Calculated properties

Ru(0001) (bare) versus the hydroxylated monoclinic ZrO₂(-111) surface (4.5 bridging OH groups per nm²), initial uptake of bis(ethylcyclopentadienyl)ruthenium after the inhibitor acetylacetone (enol) (100 Pa; a full layer wherever it stays), precursor at 10 Pa by transition-state theory on rev-vdW-DF2//r2SCAN+rVV10 (no better than guessing on published processes) (remark: this method missed its lab check on sticking probabilities; first steps on ideal surfaces, not a film's selectivity; this approach missed its lab check on selectivity; uptake on Ru(0001) is rough; uptake on ZrO2 may be too low) -> log10 of the uptake rate on Ru(0001) over that on ZrO2 (150 °C) 59.9, log10 of the uptake rate on Ru(0001) over that on ZrO2 (250 °C) 48.5, log10 of the uptake rate on Ru(0001) over that on ZrO2 (350 °C) 40.8